First-principles data

| Crystal | Symmetry | Functional | Atomic volume [Å^3/atom] |
|---|---|---|---|
| orthorhombic manganese iridium silicide (Mn2IrSi2) | #58 | GGA-PBE | 14 |